Crystal  Symmetry  Method  Volume [Å³ per atom]
PdGeSe  No. 198  r2SCAN  19
K<sub>5</sub>C<sub>2</sub>N<sub>4</sub>Br  No. 139  r²SCAN+rVV10  20